First-principles data

## grain boundary diffusion of C along the Σ5 (310)[001] symmetric tilt grain boundary in fcc Ir
r2SCAN results
remark: this method missed its lab check
segregation energy from its most stable site in bulk Ir (negative if bound): -1.92 eV